Calculated properties

We ran r2SCAN on r2SCAN+rVV10 geometries on a Si atom (in a molecule with no bond to the surface; bonded to 3 O and C) of intact adsorbed SiPh(OMe)3 on β-Si3N4(0001) (6.0 NH2/nm², 6.0 NH/nm²) (adsorbate coverage of 0.67 per nm²) and found that its Bader charge of Si (ground state) is 3.10 e, its Bader charge of Si (with the core hole, counting its charge) is 2.97 e and its adsorbate's gain of Bader electrons with the core hole (which overstates the charge transfer) is 0.06.

We ran r2SCAN on r2SCAN+rVV10 geometries on a surface Si atom (bonded to O and 2 C, and to O of the adsorbate; 1.7 Å below the adsorbate-free surface's top heavy atom) beside reacted atomic O (turned into CH3O (with CH3 from the slab, on Si)) on amorphous SiO2 with 2.1 OSiMe3 and 2.1 OH per nm² (coverage 0.69 per nm²) (remark: one small patch, and a learned potential made the glass; the surface is metastable, as it has a lower form; other products may be lower) and found that its Bader charge of Si (ground state) is 3.00 e and its Bader charge of Si (with the core hole, counting its charge) is 2.58 e.

We ran r2SCAN on r2SCAN+rVV10 geometries on a surface Si atom (bonded to 4 Ni, and to Cl and Nb of the adsorbate; 0.2 Å above the adsorbate-free surface's top heavy atom) beside reacted NbCl5 (split into Cl3Nb (on Ni and Si), Cl (on Si) and Cl (on Ni and Si)) on pristine NiSi(010) in the Pnma setting with b as the smallest lattice parameter (adsorbate coverage of 0.89 per nm²) (remark: the thin slab distorts; the surface is metastable, as it has a lower form; other products may be lower) and found that its Bader charge of Si (ground state) is 0.56 e and its Bader charge of Si (with the core hole, counting its charge) is -0.08 e.

When the complex formed by substitutional fluorine on the oxygen site and substitutional nitrogen on the oxygen site (F_O–N_O) in HfSiO4 (I41/amd) (charge 0, atom: Si with 1 N at 1.62 Å, 2 O at 1.62 Å and 1 F at 1.72 Å, 1.6 Å from the defect) is calculated with r2SCAN, the Bader charge of Si (ground state) is 3.13 e and the change in the Bader charge of Si (from the perfect crystal) is -0.06 e.

We ran r2SCAN on r2SCAN+rVV10 geometries on a Si atom (in Cl2HSi; bonded to H and 2 Cl, and to O of the surface) of reacted SiHCl3 (split into Cl2HSi (on O and Ti) and Cl (on Ti)) on bare anatase TiO2(101) (coverage 0.86 per nm²) (remark: other products may be lower) and found that its Bader charge of Si (ground state) is 2.90 e, its Bader charge of Si (with the core hole, counting its charge) is 2.43 e and its adsorbate's gain of Bader electrons with the core hole (which overstates the charge transfer) is 0.32.

We ran r2SCAN on r2SCAN+rVV10 geometries on a Si atom (in SiH3; bonded to 3 H, and to 3 Ti of the surface) of the adsorbed product of the step SiH4 → SiH3* + H* on bare Ti(0001) (coverage 0.84 per nm²) (remark: the product may have lower forms) and found that its Bader charge of Si (ground state) is 0.96 e, its Bader charge of Si (with the core hole, counting its charge) is 0.12 e and its adsorbate's gain of Bader electrons with the core hole (which overstates the charge transfer) is 0.92.

When a surface Si atom (bonded to F, and to 2 F and N of the adsorbate; 0.4 Å below the adsorbate-free surface's top heavy atom) beside reacted NF3 (split into N (on Si) and 3 × F (on Si)) on F-terminated Si(100)-(2×1) (one F per dimer atom) (adsorbate coverage of 0.85 per nm²) is calculated with r2SCAN on r2SCAN+rVV10 geometries (remark: other products may be lower), the Bader charge of Si (ground state) is 3.21 e and the Bader charge of Si (with the core hole, counting its charge) is 3.42 e.

We ran r2SCAN on r2SCAN+rVV10 geometries on a surface Si atom (bonded to 2 Si and 3 Ti, and to O of the adsorbate; 0.1 Å below the adsorbate-free surface's top heavy atom) beside reacted W(CO)6 (split into C6O5W (on Si and Ti) and O (on Si and Ti)) on clean C54 TiSi2(001) surface (adsorbate coverage of 0.64 per nm²) (remark: the thin slab distorts; the surface is metastable, as it has a lower form; other products may be lower) and found that its Bader charge of Si (ground state) is 0.15 e and its Bader charge of Si (with the core hole, counting its charge) is -0.35 e.

We ran r2SCAN on vacancy-mediated migration of silicon in ZrC (Fm-3m) (substituting for C, as a complex with a vacant C site) and found that its Bader charge of Si (at the transition state) is -0.36 e, its magnetic moment of Si (at the transition state) is 0 μB, its relaxation volume (at the transition state) is 16.4 Å³, its shortest Si-C distance (at the transition state) is 2.09 Å and its shortest Si-Zr distance (at the transition state) is 2.35 Å.

We ran r2SCAN on the complex formed by substitutional carbon on the oxygen site and substitutional silicon on the aluminum site (C_O–Si_Al) in sapphire (Al2O3) (charge -3, atom: Si with 1 C at 1.70 Å and 2 O at 1.80 Å, part of the defect) and found that its Bader charge of Si (ground state) is 1.61 e.

We ran r2SCAN on Hf on La's site next to Si on La's site in hexagonal La2O3 (P-3m1) (charge +2, atom: Si with 4 O at 1.63 to 1.68 Å, part of the defect) and found that its Bader charge of Si (ground state) is 3.15 e.

We ran r2SCAN on the complex formed by substitutional boron on the silicon site and substitutional chlorine on the carbon site (B_Si–Cl_C) in 4H-SiC (4H polytype, charge 0, on the C site with 4 Si at 1.88 to 1.90 Å and the Si site with 4 C at 1.88 to 1.89 Å, atom: Si with 3 C at 1.85 Å and 3 Si at 2.48 to 2.49 Å, 2.6 Å from the defect) and found that its Bader charge of Si (ground state) is 1.94 e and its change in the Bader charge of Si (from the perfect crystal) is -0.80 e.

When N on O's site next to Si on Y's site in cubic Y2O3 (Ia-3) (charge -2, on the Y site with 6 O at 2.25 to 2.33 Å, atom: Si with 1 N at 1.72 Å, 2 O at 1.73 to 1.75 Å and 3 Y at 2.88 to 3.00 Å, part of the defect) is calculated with r2SCAN, the Bader charge of Si (ground state) is 1.82 e.

We ran r2SCAN on r2SCAN+rVV10 geometries on a Si atom (bonded to 4 F, and to O of the surface) of intact adsorbed SiF4 on bare (-111) surface of monoclinic HfO2 (adsorbate coverage of 0.76 per nm²) (remark: at best metastable, as a reacted form is lower) and found that its Bader charge of Si (ground state) is 3.27 e, its Bader charge of Si (with the core hole, counting its charge) is 3.53 e and its adsorbate's gain of Bader electrons with the core hole (which overstates the charge transfer) is 0.31.